{"formula": "bcc iron", "sg": "Im-3m, no. 229", "case": "(001) surface plane, 9.9 Å film", "xc": "DFT (PBE)", "spin polarisation near the Fermi level [%]": -24.43, "largest spin moment on one atom [μB]": 2.972}
{"formula": "cubic Fe7Co", "sg": "Im-3m, no. 229", "case": "Zn atom occupying a Fe lattice site (next to 8 Fe), 7.14% Zn", "xc": "DFT (PBEsol)", "spin polarisation near the Fermi level [%]": -2.12, "net spin moment of the cell [μB]": 34.15, "largest spin moment on one atom [μB]": 2.464}
{"formula": "orthorhombic VMnB2", "sg": "Amm2, no. 38", "case": "(010) surface plane, 9.0 Å film", "xc": "DFT (PBEsol)", "spin polarisation near the Fermi level [%]": 10.07}
{"formula": "cubic VFeCoGe", "sg": "F-43m, no. 216", "case": "Cr atom occupying a vanadium lattice site, 1 in 8", "xc": "DFT (PBE)", "remark": "doubtful: the average over energy may be far from the value at the Fermi level itself, and can even change the other way", "spin polarisation near the Fermi level [%]": 58.76}
{"formula": "tetragonal Tl2CrMnCl6", "sg": "P4/mmm, no. 123", "case": "O atom occupying a Cl lattice site (next to 2 Cr), 16.7% O", "xc": "DFT (PBE)", "remark": "doubtful", "spin polarisation near the Fermi level [%]": 84.71}
{"formula": "tetragonal ThCo2Si2", "sg": "I4/mmm, no. 139", "case": "Ga atom occupying a Si lattice site, 1 in 10", "xc": "DFT (PBEsol)", "remark": "doubtful: the average over energy may be far from the value at the Fermi level itself, and can even change the other way", "spin polarisation near the Fermi level [%]": 16.65}
{"formula": "rhombohedral cobalt aluminide", "sg": "R-3m, no. 166", "case": "(10-11) surface plane, 4.7 Å film", "xc": "DFT (PBE)", "remark": "doubtful", "spin polarisation near the Fermi level [%]": -22.40}
{"formula": "orthorhombic MnCoPtNi", "sg": "Pmm2, no. 25", "case": "(110) surface plane, 4.3 Å film", "xc": "DFT (PBEsol)", "remark": "doubtful", "spin polarisation near the Fermi level [%]": -53.31}